{"formula": "LiRuF6", "sg": "R-3", "xc": "r²SCAN", "spin polarisation of a current along its best direction [%]": 0.0, "largest altermagnetic splitting [eV]": 0.00, "mean altermagnetic splitting [eV]": 0.000}
{"formula": "CoCrMoO6", "sg": "P42nm", "xc": "r2SCAN+rVV10", "spin polarisation of a current along its best direction [%]": 0.0, "largest altermagnetic splitting [eV]": 0.00, "mean altermagnetic splitting [eV]": 0.000, "lead of the best altermagnetic order over the best other [meV per magnetic atom]": 0.0}